Task: estimate the r2SCAN+rVV10 result for a Te dopant on a Hf site in tetragonal hafnia (1/16 substitution).
Answer: substitution energy 9.36 eV

Task: estimate the HSE06 result for a Zr dopant on a Sr site in SrPdSn3 (space group I4mm) (1/5 substitution) (remark: doubtful: it includes the strain energy of another functional's geometry).
Answer: substitution energy 2.73 eV

Task: estimate the r2SCAN result for a Cd dopant on a Ga site (5-fold site) in BaPtGa3 (space group C2/c) (1/18 substitution).
Answer: substitution energy 0.65 eV

Q: What does MACE-MPA-0 (machine-learned potential) give for a Cu dopant on a Co site in Mn3Co (space group Pm-3m) (1/8 substitution)?
A: The substitution energy is 1.27 eV.

Task: estimate the PBEsol result for a N dopant on an O site in Ca6In2O (space group Fm-3m) (1/4 substitution).
Answer: substitution energy 3.15 eV

Task: estimate the LDA result for a Pb dopant on a Sb site in Rh4Zn3Sb (space group I4/mmm) (1/4 substitution) (remark: doubtful: it includes the strain energy of another functional's geometry).
Answer: substitution energy 1.08 eV

Task: estimate the rVV10 result for a Fe dopant on a Mo site (next to 2 S and 4 Te) in TiMo3S2Te6 (space group Pm) (1/6 substitution).
Answer: substitution energy 1.54 eV

Q: What does LDA give for a Cd dopant on a Cu site (site 1 of 2) in Cu3BiSe4 (space group Pmn21) (1/12 substitution) (remark: doubtful: it includes the strain energy of another functional's geometry)?
A: The substitution energy is -0.78 eV.

Task: estimate the PET-OMAD-S (machine-learned potential) result for a Hg dopant on an Au site in La2Ni4AuSb3 (space group P-4m2) (1/4 substitution).
Answer: substitution energy 0.21 eV

Q: What does HSE06 give for an As dopant on a N site (site 6 of 6) in YTa3N6 (space group P21/m) (1/24 substitution)?
A: The substitution energy is 4.54 eV.

Q: What does SevenNet-l3i5 (machine-learned potential) give for a N dopant on an O site (next to 2 Zr) in Ba3Zr2TaO9 (space group P-3m1) (1/18 substitution)?
A: The substitution energy is 2.41 eV.

Q: What does r2SCAN give for a Cl dopant on a Te site (site 6 of 7) in ScGeSb3Te7 (space group P3m1) (1/28 substitution) (remark: doubtful: it includes the strain energy of another functional's geometry)?
A: The substitution energy is -0.32 eV.

Q: What does HSE06 give for an Ir dopant on a Pd site in kotulskite (palladium monotelluride) (1/16 substitution)?
A: The substitution energy is 0.63 eV.

Q: What does MACE-MPA-0 (machine-learned potential) give for Si substituting for P in GaBPSb (space group P3m1) (1 in 9)?
A: The substitution energy is 1.05 eV.

Task: estimate the r2SCAN+SOC result for an Ag dopant on a Cu site in tetragonal copper cadmium germanium selenide (1/8 substitution) (remark: doubtful: it includes the strain energy of another functional's geometry).
Answer: substitution energy 0.27 eV

Task: estimate the r2SCAN+rVV10 result for an Al dopant on a Si site (site 2 of 3) in SnGe12Si3 (space group P3m1) (1/9 substitution) (remark: doubtful: it includes the strain energy of another functional's geometry).
Answer: substitution energy 0.14 eV

Q: What does r2SCAN give for a Cd dopant on an In site in MgAg2InF7 weberite (1/4 substitution)?
A: The substitution energy is 2.53 eV.

Q: What does r2SCAN give for Pt substituting for Ni in Ni3In (space group P63/mmc) (1 in 18)?
A: The substitution energy is -0.56 eV.

Task: estimate the MACE-MPA-0 (machine-learned potential) result for a Pb dopant on a Ga site (site 1 of 2) in InGaAlP3 (space group Pm) (1/4 substitution).
Answer: substitution energy 1.74 eV

Q: What does PBEsol give for an Au dopant on a Zr site in orthorhombic calcium zirconium oxide (space group Pnma) (1/8 substitution) (remark: doubtful: two programs disagree under PBEsol)?
A: The substitution energy is 11.15 eV.

Task: estimate the SevenNet-l3i5 (machine-learned potential) result for a Sn dopant on a Ga site in Be2CuGaS4 (space group I-42m) (1/4 substitution).
Answer: substitution energy 1.35 eV

Task: estimate the r2SCAN+SOC result for a Lu dopant on a Ta site (site 1 of 2) in 6R-tantalum(IV) sulfide (1/8 substitution) (remark: doubtful: it includes the strain energy of another functional's geometry).
Answer: substitution energy -1.60 eV

Task: estimate the BEEF-vdW result for an In dopant on a Cd site (site 1 of 2) in Cd2Zn2Se3Te (space group R3m) (1/8 substitution) (remark: doubtful: it includes the strain energy of another functional's geometry).
Answer: substitution energy 0.71 eV

Q: What does N12 give for In substituting for Ge in ZrCuGe (space group I4/mmm) (1 in 10) (remark: doubtful: it includes the strain energy of another functional's geometry)?
A: The substitution energy is 1.94 eV.